Simulation summary

Formula, Symmetry, Case, Method, Remark, Result
GaAlNP, "R3m, no. 160", "P-site Si, 1 in 7", r2SCAN+D3(BJ), "doubtful: the moment doesn't fit the electron count, so bands are partly filled on this k-mesh", net spin moment of the cell 0.630 μB; largest spin moment on one atom 0.091 μB
Hf₅C₃N₂, "C2/m, no. 12", "C-site S (site 1 of 2), 1 in 9", GGA-PBE, -, substitution energy 0.1 eV
SnSi₅C₆, "Cm, no. 8", "C-site P (site 4 of 6), 1 in 12", PBE+D3, -, substitution energy 2.5 eV
AlP, I-4m2, "Pb substituting for Al, under -0.8% of biaxial strain in the (001) plane, 25% Pb", PBEsol+D3(BJ), -, computed gap between filled and empty levels 0.000 eV
BeZrSi, "P6₃/mmc, no. 194", "(112̄0) facet, 3.7 Å film", LDA, doubtful: it includes the strain energy of another functional's geometry, surface energy 2.7 J/m²
CoRu3, Pm-3m, -, AM05, -, density of states within about 0.4 eV of the Fermi level 1.178 states/eV per atom
Ni₂SeS, "P3m1, no. 156", "S-site B, 1 in 9", GGA-PBEsol, -, density of states within about 0.4 eV of the Fermi level 0.621 states/eV per atom
MgLi₂, "Cmcm, no. 63", "(100) facet, 9.8 Å film", GGA-PBE, -, work function 3.5 eV
α-CoNaO₂, -, "neutral Na vacancy, 28-atom cell, from the pure elements", r²SCAN, -, defect formation energy 2.4 eV
delta-WN, P-6m2, "Mo substituting for W, 1 in 18", GGA-PBE, -, substitution energy -0.6 eV
PbCoNb, "F4̄3m, no. 216", "(110) facet, 10.6 Å film", LDA, -, electron affinity 4.5 eV
VSe₂, "P3̄m1, no. 164", "sheet, 2 layers", vdW-DF, -, net moment 0.2 μB per atom
NiPtSi₂, "Pmn2₁, no. 31", "(100) facet, 7.0 Å film", revPBE, -, density of states within about 0.2 eV of the Fermi level 0.425 states/eV per atom
LiPt2, Fd-3m, "Cd substituting for Li, 1 in 8", LDA, doubtful: it includes the strain energy of another functional's geometry, substitution energy 0.4 eV
Co3Sn2S2, R-3m, "neutral S vacancy, 28-atom cell, from the pure elements", vdW-DF-cx, doubtful: it includes the strain energy of another functional's geometry, defect formation energy 3.1 eV
Ge₃Si₃N₈, "R3, no. 146", "neutral N self-interstitial, 28-atom cell, from the pure elements", PBE+D3, doubtful: it includes the strain energy of another functional's geometry, defect formation energy 3.9 eV